Computed values

CaRhO3 in P21/m, monoclinic was studied in DFT-r2SCAN, where its formation energy equals -1.92 eV/atom. Mg10Zn3In3 in P-62m was studied in DFT-r2SCAN, where its N(EF) equals 0.33 per eV per atom.